r2SCAN+rVV10 gives initially bare Si(111), with adatoms and rest atoms (2×2), after adsorbing 2.6 Cl per nm² (1.53 nm² cell) (remark: a rebuilt layer, which a real surface needn't reach; from a provisional projection) an initial-state average ICOHP of the back bonds to Si left unbroken, for surface Si that gains 1 added Cl neighbours of -5.09 eV and an avg. ICOHP (Si–Si back bonds, intact), after modification, surface Si bound to 1 added Cl of -5.34 eV. r2SCAN+rVV10 gives F-covered α-quartz SiO₂(0001) (9.7 F nm⁻²) with 4.2 HF nm⁻² adsorbed (1.44 nm² cell) (remark: a rebuilt layer, which a real surface needn't reach; from a provisional projection) an initial mean ICOHP of the O–Si back bonds that survive modification, for surface O that ends up lifted and bonded to 1 added H of -9.05 eV and an ICOHP on the modified surface averaged over the intact backbonds to Si neighbors of a raised surface O bearing 1 added H of -9.54 eV.